First-principles data

Task: estimate the PBEsol + Landauer transport result for the asymmetric 21.8° grain boundary (1 -5 3)/(1 -17 5) (Σ21) in bcc W (remark: the same calculation in r2SCAN missed its lab check).
Answer: specific resistance 1.23 fΩ m², mean electron reflection probability (incident from the (1 -5 3) grain) 52.8 %, mean electron reflection probability (incident from the (1 -17 5) grain) 54.5 % and Landauer conductance per area 0.4347 ×10¹⁵ S/m²

Task: estimate the PBEsol + Landauer transport result for the asymmetric 46.8° grain boundary (1 -12 8)/(14 -3 2) (Σ19) in bcc Mo (remark: the same calculation in r2SCAN missed its lab check).
Answer: specific resistance 0.909 fΩ m², mean electron reflection probability (incident from the (1 -12 8) grain) 52.5 %, mean electron reflection probability (incident from the (14 -3 2) grain) 54.1 % and Landauer conductance per area 0.5863 ×10¹⁵ S/m²

Task: estimate the PBEsol + Landauer transport result for the Σ11 (995)/(-3 -3 13)[1-10] asymmetric tilt grain boundary in fcc Cu (remark: the same calculation in r2SCAN missed its lab check; may depend on the cell's size; the boundary changed form in its last relaxation).
Answer: specific resistance 0.155 fΩ m², mean electron reflection probability 15.0 % and Landauer conductance per area 0.9649 ×10¹⁵ S/m²